First-principles data

We ran r2SCAN+rVV10 on a random alloy of CdSn0.25Ge0.75As2 in I-42d and found that its alloy formation energy relative to the end members is 4.6 meV atom⁻¹, its regular solution parameter Ω is 0.098 eV per shared site, its density ρ is 5.60 g/cm³ and its relative volume deviation from Vegard's law is 0.0 %.
We ran r2SCAN meta-GGA on a configurationally random alloy of Ba1.786Sr0.214In2O5 in Ima2 and found that its alloy formation energy relative to the end members is 1.0 meV atom⁻¹, its regular solution parameter Ω is 0.048 eV per shared site, its density ρ is 6.27 g/cm³ and its relative volume deviation from Vegard's law is 0.0 %.
We ran r2SCAN+rVV10 on a configurationally random alloy of Hf0.619Cr0.381Se2 in P-3m1 and found that its alloy formation energy relative to the end members is 29.5 meV atom⁻¹, its regular solution parameter Ω is 0.375 eV per shared site, its total spin moment per atom is 0.32 Bohr magnetons per atom, its density ρ is 6.84 g/cm³ and its relative volume deviation from Vegard's law is 0.4 %.
When a configurationally random alloy of ZnSe0.927O0.073 in F-43m is calculated with r2SCAN meta-GGA, the alloy formation energy relative to the end members is 35.0 meV atom⁻¹, the regular solution parameter Ω is 1.038 eV per shared site, the density ρ is 5.34 g/cm³ and the relative volume deviation from Vegard's law is -0.3 %.